formula & symmetry & method & remark & photon energy at which the direct absorption coefficient reaches 1 μm⁻¹ [eV] & calculated onset energy in excess of the band gap E$_{g}$ [eV] & photon energy at which the direct absorption coefficient reaches 10 μm⁻¹ [eV] & α at 589 nm (direct transitions only) [per μm] & ideal solar cell efficiency for a 0.5 μm thick absorber with direct absorption only [%] \\
\hline
C$_{15}$H$_{16}$O$_{4}$S & P$\bar{1}$ & r2SCAN+rVV10 shifted to the HSE06 gap & - & 4.07 & 0.03 & 4.69 & 0.00 & 0.0 \\
CsO$_{18}$P$_{6}$VZn & P1 & r2SCAN+U shifted to the HSE06 gap & - & 4.96 & 1.49 & 8.05 & 0.00 & 0.2 \\
TlMgGaF6 & Imma & r2SCAN shifted to the HSE06 gap with spin–orbit coupling & - & 6.37 & 0.02 & 6.37 & 0.00 & 0.0 \\
FeSbO2Br & P21 & r2SCAN+U+rVV10 shifted to the HSE06 gap & - & 3.50 & 0.35 & 4.38 & 0.00 & 1.4 \\
Ag$_{3}$CsSe$_{2}$ & P$\bar{3}$m1 & r2SCAN+rVV10 shifted to the HSE06 gap & - & 3.05 & 0.41 & 3.35 & 0.00 & 3.3 \\
CCeNa$_{2}$O$_{7}$P & P2$_{1}$/m & r2SCAN+U shifted to the HSE06 gap & - & 5.98 & 1.44 & 8.34 & 0.00 & 0.0 \\
F$_{6}$Fr$_{2}$NaNi & I4/mmm & r2SCAN+U shifted to the HSE06 gap & - & 3.20 & 0.07 & 5.78 & 0.00 & 1.4 \\
BiF$_{5}$Zn & C2/c & r2SCAN shifted to the HSE06 gap with spin–orbit coupling & - & 4.79 & 0.03 & 4.95 & 0.00 & 0.0 \\
C$_{16}$H$_{14}$ClNO$_{3}$S & P1 & r2SCAN+rVV10 shifted to the HSE06 gap & - & 3.40 & 0.12 & 3.40 & 0.00 & 1.6 \\
C$_{14}$H$_{10}$FNO$_{2}$ & P$\bar{1}$ & r2SCAN+rVV10 shifted to the HSE06 gap & - & 4.38 & 1.13 & 4.75 & 0.00 & 0.3 \\
C$_{7}$H$_{7}$BrO$_{2}$ & P2$_{1}$ & r2SCAN+rVV10 shifted to the HSE06 gap & - & 5.85 & 0.07 & 5.85 & 0.00 & 0.0 \\
monoclinic NbO$_{4}$Tb & - & r2SCAN shifted to the HSE06 gap & 4f levels left out & 5.38 & 0.14 & 5.69 & 0.00 & 0.0 \\
monoclinic Mn(HF2)F3 & #15 & r2SCAN+U+rVV10 shifted to the HSE06 gap & - & 3.50 & 0.35 & 5.33 & 0.00 & 1.1 \\
BNa$_{3}$S$_{3}$ & C2/c & r2SCAN shifted to the HSE06 gap & - & 4.17 & 0.54 & 4.63 & 0.00 & 0.1 \\
CH$_{2}$N$_{6}$O$_{2}$ & P$\bar{1}$ & r2SCAN+rVV10 shifted to the HSE06 gap & - & 4.71 & 0.06 & 4.93 & 0.00 & 0.0 \\
SrLaGaO4 & Cmcm & r2SCAN shifted to the HSE06 gap & - & 5.47 & 0.64 & 6.15 & 0.00 & 0.0 \\
H$_{7}$OsRb$_{3}$ & Fmm2 & r2SCAN shifted to the HSE06 gap & - & 4.21 & 0.34 & 4.93 & 0.00 & 0.0 \\
monoclinic KBaTiF6 & #15 & r2SCAN+U shifted to the HSE06 gap & - & 7.93 & 4.62 & 8.28 & 0.00 & 0.1 \\
Mo$_{3}$Ni$_{2}$O$_{8}$ & P6$_{3}$mc & r2SCAN+U shifted to the HSE06 gap & - & 2.82 & 0.03 & 3.16 & 0.00 & 6.8 \\
Ca$_{2}$CuF$_{6}$ & P4$_{2}$/mnm & r2SCAN shifted to the HSE06 gap & - & 4.62 & 0.15 & 7.63 & 0.00 & 0.0 \\
NaAlTi3O8 & Cm & r2SCAN shifted to the HSE06 gap & - & 4.46 & 0.19 & 4.87 & 0.00 & 0.0 \\
Cl$_{2}$CsNaO$_{6}$ & C2/c & r2SCAN shifted to the HSE06 gap & - & 7.03 & 0.02 & 7.36 & 0.00 & 0.0 \\
BaCu(SeO3)2 & Pmn21 & r2SCAN shifted to the HSE06 gap & - & 3.88 & 0.46 & 4.60 & 0.00 & 0.1 \\
MgCrO$_{4}$·5H$_{2}$O & P$\bar{1}$ & r2SCAN+rVV10 shifted to the HSE06 gap & - & 4.61 & 0.05 & 4.66 & 0.00 & 0.0 \\
K$_{3}$Os(SO$_{2}$)(CN)$_{4}$·H$_{2}$O & P$\bar{1}$ & r2SCAN+rVV10 shifted to the HSE06 gap & - & 3.46 & 0.01 & 3.72 & 0.00 & 0.8 \\
C4H14Cl2NO8Sm & P21 & r2SCAN+rVV10 shifted to the HSE06 gap & 4f levels left out & 6.56 & 0.07 & 7.03 & 0.00 & 0.0 \\
F$_{14}$In$_{3}$K$_{5}$ & P4/mnc & r2SCAN shifted to the HSE06 gap & - & 7.43 & 0.39 & 7.99 & 0.00 & 0.0 \\
SrCa2WO6 & R3 & r2SCAN shifted to the HSE06 gap & - & 5.14 & 0.05 & 5.17 & 0.00 & 0.0 \\
Mg$_{2}$MnO$_{6}$Sb & P1 & r2SCAN+U shifted to the HSE06 gap & - & 2.95 & 0.02 & 4.21 & 0.00 & 3.7 \\
CdCl$_{6}$InRb & P312 & r2SCAN+rVV10 shifted to the HSE06 gap & - & 5.36 & 0.31 & 5.77 & 0.00 & 0.0 \\
C$_{20}$H$_{16}$Br$_{2}$ & P$\bar{1}$ & r2SCAN+rVV10 shifted to the HSE06 gap & - & 4.07 & 0.18 & 4.09 & 0.00 & 0.0 \\
AgKN$_{2}$O$_{6}$ & C2/c & r2SCAN shifted to the HSE06 gap & - & 4.14 & 0.20 & 4.70 & 0.00 & 0.0 \\